We ran r2SCAN meta-GGA on S_N (site 2 of 3) in Zr6CN5 (#164) (5% S) and found that its lattice parameter along the a axis is 3.282 Å, its c lattice constant is 16.05 Å, its mean dopant–neighbour distance over the 6 closest atoms is 2.486 Å and its relative change in mean atomic volume is 1.898 %.

We ran PBE+D3(BJ) on P substituting for S (site 2 of 6) in CdZn3S3Se (Cm) (8.33% P) and found that its calculated largest eigenvalue gap in the neighborhood of the Fermi level is 1.235 eV and its calculated occupied-unoccupied gap is 0.000 eV.